Calculated properties

Crystal, System, Theory, Remark, "O 1s binding energy shift in the initial-state approximation, relative to the O mean in the pristine film [eV]", Initial-state O 1s core-level shift (CLS) from the same atom's binding energy in the pristine structure [eV]
amorphous InGaZnO4, "O atom (bonded to 2 In, 1 Ga and 1 Zn; 3.27 Å from the defect) at an O vacancy holding one H (charge +1; as H on metal; the missing O was bonded to 3 In and 1 Zn; nearest metals In at 2.1 Å, In at 2.3 Å, In at 2.4 Å, Zn at 2.4 Å and Zn at 3.0 Å)", r2SCAN, "not checked against measurements; a learned potential made the glass; without the cell's charged background, about 0.2 eV higher per unit of positive charge; with the core hole its sign may differ", 0.35, 0.12